Calculated properties

Task: estimate the rev-vdW-DF2 result for CH2C(C)CH on the Al-terminated (110) surface of D0₂₃ ZrAl3.
Answer: net Bader charge on the adsorbate -3.48 e, work function change on adsorption (one adsorbate per 1.47 nm²) -0.10 eV and highest harmonic wavenumber of the adsorbate 3019 cm-1

Q: What does HISS give for interstitial O near the interfaces of the HfO2/SiO2/Si(001) structure (1.9 Å into the amorphous HfO2 from interface 2, the first interface of SiO2 with HfO2, bonded to 2 Hf + 1 O at charge 0, bonded to 3 Hf at charge -2) (remark: one site in one model; one charge is only metastable; the same calculation in HSE06 missed its lab check)?
A: The transition level above valence band of Si (0/-2) is -1.27 eV.

Task: estimate the binary-encounter-Bethe (BEB) theory on G0W0 levels//ωB97X-D3(BJ) result for gaseous GaMe(NMe2)2 (name: bis(dimethylamido)(methyl)gallium) (remark: not checked against measurements).
Answer: electron-impact ionization rate coefficient (Maxwellian electrons, kT = 2 eV) 8.9e-16 m³/s, electron-impact ionization rate coefficient (Maxwellian electrons, kT = 3 eV) 5.8e-15 m³/s, electron-impact ionization rate coefficient (Maxwellian electrons, kT = 5 eV) 3.4e-14 m³/s and electron-impact ionization rate coefficient (Maxwellian electrons, kT = 10 eV) 1.7e-13 m³/s

Task: estimate the binary-encounter-Bethe (BEB) theory on G0W0 levels//ωB97X-D3(BJ) result for gaseous HfFCl3 (name: trichlorofluorohafnium) (remark: not checked against measurements).
Answer: total electron-impact ionization cross section at 200 eV 11.3 Å², total electron-impact ionization cross section at 500 eV 6.68 Å² and total electron-impact ionization cross section at 1000 eV 4.06 Å²

Q: What does r2SCAN ΔSCF on HSE06 geometries give for an O atom (bonded to 2 Hf at 1.92 to 1.97 Å with an angle of 109°; 3.2 Å from the defect's centre; 0.3 Å into the monoclinic HfO2 from the interface) at an O vacancy (charge -2; 3.5 Å into the monoclinic HfO2 from the interface) in a stack of monoclinic HfO2(001) on amorphous SiO2 (remark: atoms' shifts narrowly missed their lab check; one small model of the interface)?
A: The core-level O 1s binding-energy shift (relative to the same atom without the defect) is -1.32 eV.

Task: estimate the optB88-vdW//rev-vdW-DF2 result for CH3 adsorbed on Ru/Si-terminated CsCl-type RuSi(110) precovered with 7.2 Cl per nm² (0.97 nm² cell) (remark: the same calculation in rev-vdW-DF2 missed its lab check on clean surfaces; the surface itself rearranges; the layer rearranges into a higher form than its reference, and a lower one may exist).
Answer: adsorption energy (negative if bound) -1.82 eV and change in adsorption energy from the clean surface (positive if weaker) -0.03 eV

Q: What does HSE06 on r2SCAN geometries give for an O atom (bonded to 1 In and 3 Zn; 2.84 Å from the defect) at an O vacancy holding one H (charge -1; as H on metal; the missing O was bonded to 4 Zn; nearest metals Zn at 1.8 Å, Zn at 1.8 Å, Zn at 2.0 Å, Zn at 2.1 Å and Zn at 2.9 Å) in amorphous In-Zn-O with In:Zn = 1:2 (remark: such values missed their lab check; a learned potential made the glass; it may ionize in a larger cell; metals trap two of the electrons, and in HSE06 such forms are almost never as stable as charge +1)?
A: The quadrupole coupling C_Q of ¹⁷O is -2.36 MHz.

Task: estimate the HSE06 on r2SCAN geometries result for an O atom (bonded to 4 In at 2.04 to 2.33 Å) in amorphous In-Zn-O with In:Zn = 5:1 (defect-free, quenched sample 7) (remark: such values missed their lab check; a learned potential made the glass).
Answer: quadrupole coupling C_Q of ¹⁷O 2.92 MHz

Task: estimate the r2SCAN+rVV10 result for the etch step (*Si)2(*SiCl)SiCl + ClF(g) → (*Si)2SiClF + *SiCl2 (ClF breaking the Si-Si dimer bond) on (100) silicon with a 2×1 dimer reconstruction and every dimer atom singly Cl-terminated (1.18 nm² cell).
Answer: zero-point correction to the activation barrier (from the adsorbed state) -0.01 eV, zero-point correction to the transition-state energy (relative to the separated reactants) 0.01 eV and zero-point correction to the adsorption energy before reaction 0.02 eV

Q: What does ωB97M-V/SMD//B3LYP-D4 give for the aqueous cleavage of the Si-O bond of Si(C(CH3)3)(OH)2-OSiH3 (a cluster model of a low-k film or a silane's monolayer) by water (helped by H3PO4) (3 further explicit waters, etchant at 1 mol/L, associative path) (remark: this method missed its lab check; in ωB97M-V/SMD it lies below a neighboring minimum, so is no barrier from that side)?
A: The Gibbs energy of the first transition state relative to the separated reactants (Si-O forms and 2 H transfers, 25 °C) is 105.8 kJ/mol.

Q: What does rev-vdW-DF2 give for the reaction AlI* → Al* + I* on Al/Rh-terminated RhAl(110) precovered with 7.9 P per nm² (1.01 nm² cell) (remark: the layer has a lower arrangement that the search missed; the surface itself rearranges; counts from the reactant's rearranged layer; the search may have missed a lower arrangement of the layer)?
A: The Al-I distance in the transition state (breaking bond) is 4.03 Å, the magnitude of the transition state's imaginary frequency (rigid slab) is 33 cm-1, the net Bader charge on the adsorbate in the transition state is 1.36 e and the zero-point correction to the forward barrier is -0.01 eV.

Task: estimate the r²SCAN result for an O atom (bonded to 2 In and 2 Zn; to 3 In and 2 Zn without the defect; 2.58 Å from the defect) at an O vacancy holding two H (charge +2; as one H on metal and a hydroxyl; the missing O was bonded to 1 In, 1 Ga and 1 Zn; nearest metals Zn at 1.9 Å, Ga at 1.9 Å, In at 2.3 Å, Ga at 3.3 Å and In at 3.7 Å) in amorphous In-Ga-Zn oxide (In:Ga:Zn = 3:2:1) (remark: not checked against measurements; a learned potential made the glass; without the cell's charged background, about 0.2 eV higher per unit of positive charge; with the core hole its sign may differ).
Answer: initial-state O 1s binding-energy shift (relative to its element's mean in the defect-free film) 0.32 eV and initial-state O 1s binding-energy shift (relative to the same atom without the defect) 0.42 eV

Task: estimate the B2GP-PLYP-D3(BJ)//ωB97X-D3(BJ) result for the gas-phase ion-pair formation e⁻ + GaMe2(hmds) → GaMe(hmds)⁺ + CH3⁻ + e⁻ (hmds: bis(trimethylsilyl)amido) (remark: not checked against measurements).
Answer: thermochemical threshold energy at 0 K 8.66 eV

Task: estimate the r²SCAN result for a Cu substitutional on Y (Cu_Y) in cubic Y2O3 [Ia-3] (on the Y site with 6 O neighbours at a mean 2.28 Å, net spin 2 μB at charge 0 and 1 μB at charge -1, in a metastable form at charge 0) (remark: the host also self-traps holes; from an extrapolated curve; such barriers missed their lab check, and real ones can be far lower).
Answer: classical capture barrier from the configuration-coordinate curves (hole capture at charge -1) 0.01 eV

Q: What does PBEsol ΔSCF on r2SCAN geometries give for N on O's site next to P on Si's site in ZrSiO4 [I41/amd] (charge 0, atom: P with 1 N at 1.56 Å and 3 O at 1.57 Å, part of the defect) (remark: such values missed their lab check, which had only other elements)?
A: The core-level P 2p binding-energy shift (relative to P on Si's site at charge +1) is -1.29 eV.

Q: What does RPBE//r2SCAN+rVV10 give for the reaction Ga(NMe2)2* + F* + Ga(NMe2)3(g) → Ga(NMe2)3* + GaF(NMe2)2(g) at a top Ga atom (originally bonded to 3 N and 3 F) on GaN(0001) at θ(F) = 0.75 ML with respect to top-layer Ga (1.40 nm² cell) (remark: not checked against measurements; a state may be metastable; includes a rearrangement of the surface; the polar slab has an unscreened field)?
A: The reaction energy of the ligand's uptake is 1.54 eV.

Task: estimate the transition-state theory on r2SCAN+rVV10 result for a single adatom of Co on Ta(110) with one quarter of its top-layer sites taken by W (remark: not checked against measurements; functionals disagree on its spin; the added element's arrangement is assumed).
Answer: rate per path of hopping in the easiest direction (25 °C) 0.24 s⁻¹, rate per path of hopping in the easiest direction (100 °C) 100 s⁻¹, rate per path of hopping in the easiest direction (250 °C) 100000 s⁻¹ and rate per path of hopping in the easiest direction (400 °C) 4.7e+06 s⁻¹

Q: What does HSE06 on r2SCAN geometries give for an O atom (bonded to 2 In and 2 Ga at 1.91 to 2.41 Å) in amorphous In-Ga-O with In:Ga = 1:5 (defect-free, quenched sample 4) (remark: such values missed their lab check; a learned potential made the glass; the sign means little, as η is near 1)?
A: The quadrupole coupling C_Q of ¹⁷O is -1.86 MHz.

Task: estimate the harmonic transition-state theory on r2SCAN+rVV10//rev-vdW-DF2 result for SiH3CH3* → CH3* + SiH3* on Cl-precovered (6.9 nm⁻²) Ni/Si-terminated NiSi(111) (1.16 nm² cell) (remark: the same calculation in rev-vdW-DF2 missed its lab check on clean surfaces' barriers; the layer rearranges into a higher form than its reference, and a lower one may exist; the barrier may be too high, as the path starts above the reactants' lowest state; the saddle has no imaginary mode on a rigid slab).
Answer: log10 of the backward rate constant in s⁻¹ (300 °C, per site at unit coverages) -8.3

Task: estimate the GGA-PBEsol result for the band of the symmetric Mo-O stretch of O bonded to Mo (one mode per cell) at the reacting site after the step O-H* + MoO2Cl2 → O-MoO2Cl* + HCl on 4H-SiC(0001) passivated with one OH group per surface silicon (1.0 nm² cell) (remark: not checked against measurements; an idealized termination; the product may have lower forms; rough, from few k-points).
Answer: infrared intensity (per cell, summed over both in-plane directions) 640 km/mol

Task: estimate the r2SCAN on r2SCAN+rVV10 geometries result for the reaction Si-O + H2S → Si-SH + H-O of one molecule with one Si-O bond in organosilicate glass (SiCOH) with 25% of its bridges as Si-CH2-Si (Si32C16O48H32 model) (lowest found in a search over such bonds) (remark: the same calculation in r2SCAN+rVV10 missed its lab check on reaction energies; the glass is a bond-switching model).
Answer: reaction energy (from the free gas and the empty glass, negative if favourable) 0.61 eV

Q: What does r²SCAN give for a Zn atom (bonded to 4 O; 3.52 Å from the defect) at an O vacancy with one H 2.1 Å away (charge -1; as H on metal; the missing O was bonded to 3 Ga; the metals nearest to the vacant site are Ga at 1.5 Å, Ga at 1.7 Å, Ga at 2.5 Å, Ga at 3.5 Å and Zn at 3.5 Å) in amorphous Ga-Zn-O with Ga:Zn = 5:1 (remark: not checked against measurements; a learned potential made the glass; metals trap two of the electrons; without the cell's charged background, about 0.2 eV higher per unit of positive charge; with the core hole its sign may differ)?
A: The initial-state Zn 1s binding-energy shift (relative to its element's mean in the defect-free film) is 0.03 eV and the initial-state Zn 1s binding-energy shift (relative to the same atom without the defect) is -0.24 eV.

Task: estimate the rev-vdW-DF2 result for SiH2I adsorbate on delta-Ni2Si(100) indexed with b < a < c, Ni termination, precovered with CO at 5.7 nm⁻² (1.05 nm² cell) (remark: the layer rearranges into a higher form than its reference, and a lower one may exist).
Answer: shortest bond from adsorbate Si to surface Ni 2.27 Å, shortest bond from adsorbate I to surface Ni 2.53 Å, Si-H bond length within the adsorbate 1.49 Å and Si-I bond length within the adsorbate 2.67 Å

Q: What does r²SCAN give for the W–vacancy complex (W_Hf–Vac_O) in HfZrO4 [Pc] (polar orthorhombic phase, Hf and Zr in alternate (001) planes, charge -2, on the O site with 2 Zr at 2.04 to 2.16 Å and 1 Hf at 2.13 Å) (remark: such values missed their lab check)?
A: The initial-state O 1s binding-energy shift from the perfect crystal (one atom 2.2 Å from the defect's centre) is 0.04 eV, the initial-state O 1s binding-energy shift from the perfect crystal (one atom 2.3 Å from the defect's centre, the lower in value of 2 sorts there) is 0.03 eV, the initial-state O 1s binding-energy shift from the perfect crystal (one atom 2.3 Å from the defect's centre, the higher in value of 2 sorts there) is 0.29 eV, the initial-state O 1s binding-energy shift from the perfect crystal (one atom 2.4 Å from the defect's centre) is -0.08 eV, the initial-state O 1s binding-energy shift from the perfect crystal (one atom 2.5 Å from the defect's centre) is -0.18 eV and the initial-state O 1s binding-energy shift from the perfect crystal (one atom 3.1 Å from the defect's centre) is -0.18 eV.